{"compound": "hexagonal Th₂TcAl₃ intermetallic", "space_group": "P6₃/mmc", "system": "compare: mixture", "method": "PBEsol", "volume calculated with the PBEsol functional [Å^3/atom]": 20.03, "E_form at the PBEsol level [eV/atom]": -0.425}
{"compound": "fluorite-type AuGa₂", "method": "r2SCAN", "magnetization M [Bohr magnetons per atom]": 0.00}